[derived from harmonic phonons (r2SCAN+U, with PBEsol+U's Born charges)] CrLi2O3 (C2/c, #15): harmonic C_V per unit volume at 298 K from r2SCAN with a Hubbard U correction = 3.66 MJ/(m³·K)